Task: estimate the DFT-r2SCAN result for Ti4GeAsN2 (P-6m2).
Answer: permittivity at 633 nm (ε1) 0.97 and permittivity at 633 nm (ε2) 24

Task: estimate the DFT-r2SCAN result for Y4Rh2Cu (R-3m).
Answer: permittivity at 633 nm (ε1) -4.8 and permittivity at 633 nm (ε2) 13